DFT results

* Si4 Ta1 W1 (0 1 0) (Cmmm, #65), 16.0 Å slab: PBE (remark: doubtful: it includes the strain energy of another functional's geometry) surface energy σ 2.2 J/m2
* Nb2 Pt1 Ru1 (1 1 0) (P4/mmm, #123), 6.0 Å slab: PBEsol surface energy σ 2.6 J/m2
* ordered GaAs0.25Sb0.75 (0 1 0) (Cm, #8), 6.4 Å slab: r2SCAN surface energy σ 0.6 J/m2
* wurtzite GaAs (P63mc), (11-20) surface, 8.0 Å film: PET-MAD-S 1.6 (machine-learned potential) surface energy σ 0.6 J/m2; vs measured: GaAs (F-43m): surface energy 0.76 J/m² (single crystal, (110) face, double cantilever beam)
* Al3 Ni1 Pd1 (11-20) (P3m1, #156), 6.1 Å slab: LDA surface energy σ 1.8 J/m2
* ordered Ta0.5Nb0.5C (11-20) (P-6m2, #187), 9.2 Å slab: PBE (remark: doubtful: it includes the strain energy of another functional's geometry) surface energy σ 2.2 J/m2
* ZrTiO4 (I41/a), (001) surface, 10.4 Å film: rigid-ion Morse (force field) surface energy σ 1.1 J/m2
* chalcopyrite CuGaSe2 (I-42d), (110) surface, 8.0 Å film: SevenNet-l3i5 (machine-learned potential) surface energy σ 0.4 J/m2
* NiSb2 (nickel diantimonide) (Pnnm, #58), (0 1 0) slab, 12.8 Å slab: PBE surface energy σ 0.8 J/m2
* Au2 Cu1 (0001) (P-3m1, #164), 13.2 Å slab: PBEsol surface energy σ 0.8 J/m2
* Cd2 Pb2 S5 Sn1 (11-20) (R3m, #160), 8.0 Å slab: LDA (remark: doubtful: it includes the strain energy of another functional's geometry) surface energy σ 0.5 J/m2
* wurtzite boron phosphide (10-10), 5.5 Å slab: PBE (remark: doubtful: it includes the strain energy of another functional's geometry) surface energy σ 1.4 J/m2